First-principles data

HSE06 on r2SCAN+rVV10 geometries predicts that a polar o-phase (Pca21) ZrO2 (001) film with 8 layers of metal ions and vacuum on both sides (polar axis c, with 2 H2O taken up on each face per 27 Å² cell, faces named by its polarization as cut) (remark: not checked against measurements) has an E(parent bulk) − E(monoclinic P21/c bulk) of 62.7 meV per cation.